At the r2SCAN+U level, CuCdO2 (Pmma) shows a density of 7.38 g/cm³.